| formula | space group | functional | result |
|---|---|---|---|
| MnBrCl | Pmn21 | r2SCAN+U+rVV10 | maximum altermagnetic splitting ΔE_max 0.26 eV; mean altermagnetic band splitting 0.059 eV; E(lowest non-altermagnetic order) − E(lowest altermagnetic order) 12.3 meV per magnetic atom |
| Ca2 Fe2 O5 | Pmc21 | r2SCAN meta-GGA | maximum altermagnetic splitting ΔE_max 0.13 eV; mean altermagnetic band splitting 0.036 eV; E(lowest non-altermagnetic order) − E(lowest altermagnetic order) 35.4 meV per magnetic atom |
| Cl4 Fe1 Mg1 | Fdd2 | r2SCAN+U | maximum altermagnetic splitting ΔE_max 0.30 eV; mean altermagnetic band splitting 0.042 eV; E(lowest non-altermagnetic order) − E(lowest altermagnetic order) 1.6 meV per magnetic atom |
| Cu1 Mn1 Na1 Te2 | Fdd2 | r2SCAN meta-GGA | maximum altermagnetic splitting ΔE_max 0.33 eV; mean altermagnetic band splitting 0.074 eV; E(lowest non-altermagnetic order) − E(lowest altermagnetic order) 18.4 meV per magnetic atom |
| FeTc3O12 | R-3c | r2SCAN meta-GGA | maximum altermagnetic splitting ΔE_max 0.04 eV; E(lowest non-altermagnetic order) − E(lowest altermagnetic order) 1.8 meV per magnetic atom |
| Cl3 Fe1 | R-3c | r2SCAN+U | maximum altermagnetic splitting ΔE_max 0.24 eV; E(lowest non-altermagnetic order) − E(lowest altermagnetic order) 36.2 meV per magnetic atom |
| K2 Mn2 O1 Se2 | I4/mmm | r2SCAN+rVV10 | maximum altermagnetic splitting ΔE_max 1.02 eV; mean altermagnetic band splitting 0.505 eV; E(lowest non-altermagnetic order) − E(lowest altermagnetic order) 0.1 meV per magnetic atom |
| Cl6 Co2 Fe1 | Pnnm | r2SCAN+U+rVV10 | maximum altermagnetic splitting ΔE_max 0.30 eV; mean altermagnetic band splitting 0.059 eV; E(lowest non-altermagnetic order) − E(lowest altermagnetic order) 8.5 meV per magnetic atom |
| F4 Na1 Ti1 | P21/c | r2SCAN+U | maximum altermagnetic splitting ΔE_max 0.01 eV; E(lowest non-altermagnetic order) − E(lowest altermagnetic order) 0.0 meV per magnetic atom |
| Mn1 O3 Po1 | Pnma | r2SCAN+U | maximum altermagnetic splitting ΔE_max 0.07 eV; mean altermagnetic band splitting 0.015 eV; E(lowest non-altermagnetic order) − E(lowest altermagnetic order) 3.4 meV per magnetic atom |
| Br6 Rb2 W1 | P4/mnc | r2SCAN+U+rVV10 | maximum altermagnetic splitting ΔE_max 0.04 eV; E(lowest non-altermagnetic order) − E(lowest altermagnetic order) 2.0 meV per magnetic atom |
| BaCoS2 | I-42d | r2SCAN meta-GGA | maximum altermagnetic splitting ΔE_max 0.06 eV; E(lowest non-altermagnetic order) − E(lowest altermagnetic order) 21.2 meV per magnetic atom |
| Li2Mn2OS2 | I4/mmm | r2SCAN+rVV10 | maximum altermagnetic splitting ΔE_max 1.43 eV; mean altermagnetic band splitting 0.589 eV; E(lowest non-altermagnetic order) − E(lowest altermagnetic order) 0.7 meV per magnetic atom |
| Cs1 F6 Ga1 Mn1 | Imma | r2SCAN+U | maximum altermagnetic splitting ΔE_max 0.05 eV; mean altermagnetic band splitting 0.011 eV; E(lowest non-altermagnetic order) − E(lowest altermagnetic order) 0.2 meV per magnetic atom |
| Cu1 F7 K1 V1 | C2/c | r2SCAN+U | maximum altermagnetic splitting ΔE_max 0.32 eV; mean altermagnetic band splitting 0.076 eV; E(lowest non-altermagnetic order) − E(lowest altermagnetic order) 4.8 meV per magnetic atom |
| Cl3 Cr1 Cs1 | Cc | r2SCAN+U+rVV10 | maximum altermagnetic splitting ΔE_max 0.09 eV; mean altermagnetic band splitting 0.031 eV; E(lowest non-altermagnetic order) − E(lowest altermagnetic order) 15.6 meV per magnetic atom |
| AlRuO4 | I41md | r2SCAN+rVV10 | maximum altermagnetic splitting ΔE_max 0.80 eV; mean altermagnetic band splitting 0.185 eV |
| Cu3 O4 Pb1 | Imma | r2SCAN meta-GGA | maximum altermagnetic splitting ΔE_max 0.16 eV; mean altermagnetic band splitting 0.020 eV; E(lowest non-altermagnetic order) − E(lowest altermagnetic order) 3.8 meV per magnetic atom |
| α-MnTe | P63/mmc | r2SCAN+rVV10 | maximum altermagnetic splitting ΔE_max 1.18 eV; mean altermagnetic band splitting 0.267 eV; E(lowest non-altermagnetic order) − E(lowest altermagnetic order) 39.7 meV per magnetic atom |
| F5 K1 Ru1 | C2/m | r2SCAN meta-GGA | maximum altermagnetic splitting ΔE_max 0.03 eV; mean altermagnetic band splitting 0.007 eV; E(lowest non-altermagnetic order) − E(lowest altermagnetic order) 0.8 meV per magnetic atom |
| Cl1 F2 Mo1 | P42/mnm | r2SCAN+U | maximum altermagnetic splitting ΔE_max 0.29 eV; mean altermagnetic band splitting 0.056 eV; E(lowest non-altermagnetic order) − E(lowest altermagnetic order) 4.8 meV per magnetic atom |
| F6 Li1 Na1 Ni2 | Pc | r2SCAN meta-GGA | maximum altermagnetic splitting ΔE_max 0.07 eV; mean altermagnetic band splitting 0.007 eV; E(lowest non-altermagnetic order) − E(lowest altermagnetic order) 4.7 meV per magnetic atom |
| Co2 Mg4 O8 Ti1 | I4/mmm | r2SCAN+U | maximum altermagnetic splitting ΔE_max 0.33 eV; mean altermagnetic band splitting 0.066 eV; E(lowest non-altermagnetic order) − E(lowest altermagnetic order) 21.9 meV per magnetic atom |
| rutile-type MnF2 | - | r2SCAN+rVV10 | maximum altermagnetic splitting ΔE_max 0.20 eV; mean altermagnetic band splitting 0.049 eV; E(lowest non-altermagnetic order) − E(lowest altermagnetic order) 7.7 meV per magnetic atom |